Computed values

Calculations on hexagonal BeHgS2 (P-6m2) with rVV10 yield a volume per atom of 20.3 Å³ per atom. Calculations on orthorhombic Ni5PtSi3 (Amm2) with PET-OMat-S (machine-learned potential) (remark: doubtful: it relaxed to a cell whose proportions differ from the given one's by over 8%) yield a volume per atom of 12.0 Å³ per atom. With PET-OMat-S (machine-learned potential), we obtain for rhombohedral ReTe2 (R3m) (remark: doubtful: it includes the strain energy of another functional's geometry) a heat of formation of 0.17 eV per atom. Calculations on trigonal B2NP (P3m1) (+2% (11-20) biaxial strain, out-of-plane dimension fixed) with HSE06@PBE yield a computed electronic band gap of 1.30 eV. Calculations on orthorhombic O4TaTi (Cmmm) (-2% strain applied along the [010] axis) with CHGNet 0.3.0 (machine-learned potential) yield a strain energy per atom of 2.744 meV atom⁻¹ and a uniaxial stress (+ tensile, − compressive) of -3.542 GPa. With PET-OMat-S (machine-learned potential), we obtain for orthorhombic Nb2O10TaV (Amm2) (remark: without LO-TO splitting) a highest optical phonon frequency at Γ of 957 cm⁻¹. With PET-OMAD-S (machine-learned potential), we obtain for Cd2Sn4S3Se3 (P2/m) (+2% biaxial strain in the (100) plane) a strain energy per atom of 4.362 meV atom⁻¹ and a mean in-plane stress (negative in compression) of 1.460 GPa. With DFT-PBE, we obtain for cubic O4SiZr (F-43m) (remark: doubtful) a unit-cell edge length a of 8.293 Å and a mean Zr-site bond distance (CN = 4) of 1.956 Å. With DFT-PBEsol, we obtain for orthorhombic GeSi3Sn4 (Pmm2) (biaxially strained by -2.4% in the (010) plane) a volume per atom of 26.4 Å³ per atom. Calculations on rhombohedral AlBiO3 with hybrid DFT (HSE06) yield a computed min. direct gap of 4.076 eV. With DFT (r2SCAN), we obtain for cubic PPt2 (Fm-3m) (remark: doubtful: the cell is unstable against strain in DFT) an elastic stiffness coefficient c11 of 104.9 GPa, an elastic stiffness coefficient c12 of 262.1 GPa and an elastic stiffness coefficient c44 of 33.64 GPa. With DFT-PBE, we obtain for In3GaO6 (R3) (+1.2% uniaxial strain along [0001]) a volume per atom of 12.4 Å³ per atom. Calculations on hexagonal BN (3 GPa) with r2SCAN+rVV10 yield a relative volume variation of -5.764 %. Calculations on RuNiAl2 (P4/mmm) (-2% biaxial strain in the (110) plane) with DFT-PBEsol yield a density of states N(E) averaged over approximately E_F ± 0.2 eV of 0.342 states/eV per atom, an average electron speed at the Fermi level of 5.402 10⁵ m/s, a strain energy per atom of 13.84 meV atom⁻¹ and a mean in-plane stress (negative in compression) of -9.079 GPa. Calculations on triclinic CuF8Na4Pd (P-1) (+1.6% (100) biaxial strain, out-of-plane dimension fixed) with hybrid DFT (HSE06) yield a net magnetic moment μ of 0.07 μ_B/atom. With rev-vdW-DF2, we obtain for trigonal SnTe4Ti (P-3m1) a volume per atom of 29.5 Å³ per atom.